Simulation summary

## a-InGaZnO (In:Ga:Zn = 1:3:6), In atom (bonded to 5 O; to 6 O without the defect; 2.45 Å from the defect) at an O vacancy holding one H (charge -1; as H on metal; the missing O was bonded to 3 In and 1 Zn; nearest metals In at 2.1 Å, Zn at 2.3 Å, In at 2.4 Å, In at 2.4 Å and In at 3.1 Å)
r2SCAN meta-GGA results
remark: such values missed their lab check, which had only other elements; a learned potential made the glass; it may ionize in a larger cell; metals trap two of the electrons, and in HSE06 such forms are almost never as stable as charge +1
quadrupole coupling constant C_Q of ¹¹⁵In: -171 MHz
electric-field-gradient (EFG) asymmetry η: 0.73

## GaAs, tin-vacancy pair (Sn(Ga)–v(As)), charge +1, spin 1/2, about Cs symmetry, nucleus: As with 4 Ga at 2.44 to 2.50 Å, 2.5 Å from the atom with the most spin
r2SCAN on HSE06 geometries results
remark: this charge is never the stable one
⁷⁵As nuclear quadrupole coupling constant: 19.2 MHz
Voronoi atomic spin population ρ: 0.050 electrons

## defect complex V_O + 2 H near the heterointerface of an amorphous SiO₂ film on amorphous InGaZnO₄, 3.1 Å into the a-InGaZnO₄ from interface 2
HISS results
remark: one site in one model; a lower structure may be missing; not checked against measurements
total energy gain from adding 2 free H atoms, charge state +2 throughout: 5.73 eV

## Ru2Al3 (I4/mmm), interstitial B, most stable site, B next to 2 Al and 4 Ru
r2SCAN meta-GGA results
remark: rough, from a coarse k-mesh
Ω_rel: 9.8 Å³

## acetic acid (CH3COOH) on pristine ZrN(100), undissociated, 0.73 molecules/nm²
rev-vdW-DF2 results
remark: the same calculation in r2SCAN+rVV10 missed its lab check; at best metastable, as a reacted form is lower in r2SCAN+rVV10
E_ad (negative values indicate attraction to the surface): -1.35 eV

## amorphous Si3N4 with 4.3 F and 4.3 NH per nm², etch step (*N)2(*NH)SiF + HF(g) + H2O(g) → (*N)2SiF2···*NH2 + H2O(g) (HF adding across the Si-N back bond (to *NH), with H2O as the proton's relay), at the Si that starts bonded to F at 1.59, N at 1.69, N at 1.80 and N at 1.84 Å, 1.16 nm² cell
rev-vdW-DF2//r2SCAN+rVV10 results
remark: not checked against measurements; its edge-sharing tetrahedra may be unusually reactive; one patch of a glass that a learned potential made; one site of one small amorphous model; other bonds change too; the surface is metastable, as it has a lower form
energy of reaction for infinitely separated reactants and products: -2.67 eV

## transition state in the aqueous cleavage of the Si-O bond of Si(CH2Cl)(CH3)2-OSiH3 (a cluster model of a silylated oxide or low-k film) by acid hydrolysis with H3O⁺, 3 further explicit waters, etchant at 1 mol/L, direct path with no adduct; at this point: Si-O forms, Si-O breaks and H transfer
ωB97M-V/SMD//B3LYP-D4 results
WBI(Si–O_leaving): 0.52
IAO net charge q(Si) of the central atom: 1.52 e
IAO partial charge of the leaving oxygen atom: -0.86 e
Si-O WBO (bond being formed): 0.09

## monoclinic Ga₂O₃, molybdenum incorporated on the gallium sublattice (Mo(Ga)), charge +1, spin 1, on the Ga site with 6 O at a mean 2.00 Å, about C1 symmetry, nucleus: Ga with 4 O at 1.83 to 1.85 Å, 3.38 Å from the atom with the most spin
HSE06 hybrid DFT results
remark: the isotropic part lacks core polarization
⁶⁹Ga A-tensor eigenvalue of least magnitude: 28.1 MHz
⁶⁹Ga principal hyperfine coupling constant (second largest in magnitude): 28.3 MHz
gallium-69 hyperfine parameter along the principal axis of strongest coupling: 32.7 MHz

## the reaction AlH(CH3)2* → AlH(CH3)* + CH3* on Al/Co-terminated CoAl(110) precovered with 6.6 CO per nm², 0.91 nm² cell
rev-vdW-DF2 results
remark: this method missed its lab check on clean surfaces' barriers; the layer rearranges into a higher form than its reference, and a lower one may exist
reaction barrier measured from the adsorbed reactant: 0.76 eV
reverse reaction barrier with respect to separately adsorbed products: 1.10 eV
saddle-point energy with respect to the gaseous reactant: -1.22 eV

## rutile GeO₂, diffusion of germanium-site tantalum via germanium vacancies, path: the lowest for long-range travel along one line, charge -3
DFT (PBEsol) results
remark: not checked against measurements
diffusion energy barrier: 3.87 eV
migration volume (positive if pressure raises the barrier): 7.6 Å³
∂E_m/∂ε_biax in the (001) plane, tensile strain positive: -162 meV/%
minimum strain derivative of the migration barrier over orientations, uniaxial stress along [100] (tensile strain positive): -51 meV/%
highest change in migration barrier per unit tensile strain over all orientations, uniaxial stress along [100]: -29 meV/%

## gaseous MnCp(CO)(CNMe)⁺, sextet, cation of: carbonyl(cyclopentadienyl)(methyl isocyanide)manganese
B2GP-PLYP-D3(BJ)//ωB97X-D3(BJ) results
remark: a ground state's spin is unsure
electronic energy of the S = 3/2 state relative to the S = 5/2 state: 0.07 eV

## (101) surface of α-cristobalite SiO₂ with 4.9 Q³ silanols per nm², reaction O-Si(OEt)3* + N2H4 → O-Si(OEt)2(NHNH2)* + EtOH (co-reactant's ligand exchange; following O-H* + Si(OEt)4 → O-Si(OEt)3* + EtOH; the grafted Si is bonded to one O of the surface), periodic cell with a 1.63 nm² cross section
r2SCAN+rVV10 results
top of the slab's occupied states referenced to vacuum after the step once any gaseous product has left: -6.45 eV
slab LUMO energy relative to vacuum after the reaction step (any gaseous product removed): -0.83 eV
shift in the cell's dipole toward the vacuum after the step and purge of any gaseous product, referenced to the pre-step surface: 0.26 e Å

## 4-layer stack of MoSi2N4 in AbBcBbA BcCaCcB CaAbAaC BcCaCcB stacking, site order: bottom to top, uppercase = anion
HSE06 on r2SCAN+rVV10 geometries results
remark: not checked against measurements
contribution of layer 1 from the bottom to the conduction band minimum: 0.00 %
contribution of layer 2 from the bottom to the conduction band minimum: 0.00 %
contribution of layer 3 from the bottom to the conduction band minimum: 100 %
contribution of layer 4 from the bottom to the conduction band minimum: 0.00 %

## amorphous In-Ga-Zn oxide (In:Ga:Zn = 2:3:1), O atom (bonded to 3 Ga at 1.83 to 1.89 Å), defect-free, quenched sample 8
LAK on r2SCAN geometries results
remark: such values missed their lab check; a learned potential made the glass
C_Q(¹⁷O): 5.48 MHz

## Al2SbAs (P-4m2), Ta on Al's site, an ordered alloy
HSE06 hybrid DFT results
remark: spin-orbit coupling matters here, and is left out; less sure for a partly filled d or f shell; a charge may not be stable
ε(2+/+) − E_v: 0.06 eV
E_c − ε(2+/+): 1.28 eV

## gaseous La(NMe2)3, name: tris(dimethylamido)lanthanum
ωB97X-D3(BJ) results
zero-point vibrational energy: 6.609 eV

## uncoated hexagonal La₂O₃ (0001), ordered monolayer of the carboxylic acid C19H38O2 (R-COOH → RCOO* + H*, R = octadecyl, H* on a surface anion), 4.99 molecules/nm², 2 per cell
r2SCAN+rVV10 on rev-vdW-DF2 geometries results
remark: not checked against measurements; includes a rearrangement of the surface
average reaction energy per adsorbate (uncoated surface and gas as reference, negative = favourable): -3.19 eV

## amorphous GeSe2, reaction Ge-Se + NH3 → Ge-NH2 + H-Se of one molecule with one Ge-Se bond, at one 2.4 Å bond picked for a low transition state, with the attacked Ge bonded to 4 Se, and the leaving Se to 2 Ge at an angle of 79° to the bond
rev-vdW-DF2 on r2SCAN+rVV10 geometries results
remark: the same calculation in r2SCAN+rVV10 missed its lab check on reaction energies; a learned potential made the glass
reaction energy ΔE referenced to the isolated molecule and the bare glass, negative if favorable: 0.20 eV

## bixbyite In₂O₃, zinc-vacancy pair (Zn(In)–v(In)), at In sites with 6 O neighbors (average 2.18 Å) and 6 O neighbors (average 2.19 Å), spin moment 4 μB in the +2 charge state and 3 μB in the +1 charge state
HSE06 hybrid DFT results
remark: the same atoms are lower as another defect; the spin is unsure
configuration-coordinate difference ΔQ between the q = +2 and q = +1 equilibrium geometries: 2.95 amu^½ Å
max. atomic displacement, +2/+1: 0.16 angstrom

## InP, beryllium-phosphorus pair (Be(In)–P(In)), defect charge +1, Cs point symmetry
HSE06 at r2SCAN's lattice results
remark: further local modes may be missing; the cell may be too small
Be–P separation averaged over 3 neighbours of the defect's beryllium atom (64-site supercell, single-k-point sampling): 2.241 angstrom
mean separation of the defect's phosphorus atom from 4 neighbouring phosphorus atoms in a cell of 64 lattice sites sampled at one k-point: 2.272 angstrom

## ligand-exchange pathway from BBr₃ + SiCl₄ to BBr₂Cl + SiBrCl₃ in the gas phase
CCSD(T)//ωB97X-D3(BJ) results
remark: not checked against measurements; its basis overbinds saddles with such heavy atoms, so the barrier is probably too low
activation enthalpy ΔH‡ at 298 K for the singlet pathway from isolated reactants: 137.6 kJ mol⁻¹

## a single Nb adatom at a close-packed step of Pt(100)
r2SCAN+rVV10 results
remark: this method missed its lab check on metal adatoms; the program warned about an electronic state; one such structure, met by chance
adsorption energy from the free atom, once it has entered or rearranged the surface: -9.249 eV

## gas-phase protolysis WH2Cp2 + H2O2 → WH(OOH)Cp2 + H2
ωB97X-D3(BJ) results
R_W–H (reacting bond in reactant 1): 1.70 angstrom
first-reactant Mayer bond order for the W–H bond that undergoes reaction: 0.90
W partial charge in the first reactant (Hirshfeld scheme): 0.17 e
H–O interatomic distance for the bond undergoing reaction in the second reactant: 0.97 angstrom
second-reactant Mayer bond order for the H–O bond that undergoes reaction: 0.98

## V_P close to the coherent In₀.₅Ga₀.₅As/InP(001) heterointerface, In₀.₅Ga₀.₅As strained to InP, d = 5.2 Å from interface 1 into InP, NN: 4 In
HISS results
remark: one site in one model; shallow levels aren't counted
stable charge state q at E_F = E_V (In₀.₅Ga₀.₅As): 1 e
stable charge state for the Fermi level at the In₀.₅Ga₀.₅As conduction band minimum: -1 e

## overall reaction Rh(CH₂CHCH₂)₃(g) + (3/4) (CH₃)₃CNH₂(g) → Rh(s) + (45/16) CH₃C(CH₂)CH₃(g) + (3/4) HCN(g)
r2SCAN+rVV10//rev-vdW-DF2 results
remark: this method missed its lab check, putting depositions too far uphill
reaction energy without zero-point or thermal corrections: -0.59 eV
free energy change of the reaction at 200 °C, 1 bar of each gas: -2.27 eV
free energy change of the reaction at 300 °C, 1 bar of each gas: -2.59 eV
free energy change of the reaction at 400 °C, 1 bar of each gas: -2.91 eV

## a-InGaZnO (In:Ga:Zn = 3:1:2), O atom (bonded to 4 In; 2.23 Å from the defect) at interstitial H (charge -1; as a hydroxyl; nearest metals Ga at 2.3 Å, In at 2.6 Å, In at 2.8 Å, In at 2.8 Å and Ga at 3.0 Å)
HSE06 on r2SCAN geometries results
remark: such values missed their lab check; a learned potential made the glass; it may ionize in a larger cell; metals trap two of the electrons, and in HSE06 such forms are almost never as stable as charge +1
C_Q(¹⁷O): -2.61 MHz

## α-AlF3(11-20), ligand transfer F* + AlCl(CH3)2 → CH3* + AlFCl(CH3), which hands CH3 to a top Al atom (originally bonded to 5 F), 1.39 nm² cell
transition-state theory on r2SCAN+rVV10 results
remark: this method missed its lab check on barriers; a higher saddle may lie on the way; a lower path may exist; the products lie above the transition state
log10 of the unimolecular rate constant in s⁻¹ at 150 °C, adsorbed state to transition state: 7.8
log10 of the unimolecular rate constant in s⁻¹ at 250 °C, adsorbed state to transition state: 8.8
log10 of the unimolecular rate constant in s⁻¹ at 350 °C, adsorbed state to transition state: 9.5

## one O atom on suspended 1H-MoS₂ monolayer with a closest-spaced top–bottom pair of S vacancies
transition-state theory on rev-vdW-DF2 on r2SCAN+rVV10 geometries results
remark: not checked against measurements; bonds of the sheet break open; only between two bound sites, not for getting free; assumes that the spin changes freely; leaving the opening costs more; rough, by a factor of ten or more; no tunnelling
decimal logarithm of the 25 °C crossing rate in s⁻¹ over the through-sheet barrier from the as-landed state: -10.0
decimal logarithm of the 400 °C crossing rate in s⁻¹ over the through-sheet barrier from the as-landed state: 2.9

## Sc(10-11) slab (P6₃/mmc), slab t = 17.6 Å, (1×1) relaxed, layer spacing at cut d = 2.10 Å, Sc site 0.40 Å below top atom
r2SCAN meta-GGA results
remark: a lower, probably false magnetic state was set aside
outward displacement from the ideal bulk position: -0.13 angstrom
lateral atomic relaxation from the bulk-truncated position: 0.02 angstrom
nearest-neighbor Sc-Sc distance: 3.143 angstrom

## reaction Si3H8* → SiH3SiH2* + SiH3* on Si-terminated PtSi(011) (axes b < a < c) precovered with 5.1 F per nm², simulation cell of 1.58 nm² in the surface plane
harmonic transition-state theory on RPBE//rev-vdW-DF2 results
remark: it may split as it lands; the barrier may be too high, as the path starts above the reactants' lowest state; the surface itself rearranges; the layer rearranges into a higher form than its reference, and a lower one may exist; the reactant is unbound in this method, so this means little
base-10 logarithm of the forward reaction rate constant in s⁻¹ at 200 °C: -24.0
base-10 logarithm of the forward reaction rate constant in s⁻¹ at 300 °C: -17.5
base-10 logarithm of the forward reaction rate constant in s⁻¹ at 400 °C: -12.9

## Ru (P6₃/mmc), interstitial H paired with Cl sitting off-centre in the Ru vacancy, supercell of 96 sites, d(Cl–H) = 3.47 Å, no host neighbors in common, CN(Cl–Ru) = 3, CN(H–Ru) = 6
r2SCAN meta-GGA results
closest H-Ru contact: 1.91 angstrom

## Me3SiCl on pristine NiO(100), undissociated, 0.73 molecules/nm²
rev-vdW-DF2//r2SCAN+rVV10 results
remark: not checked against measurements; no Hubbard U
E_ad (negative values indicate attraction to the surface): -0.63 eV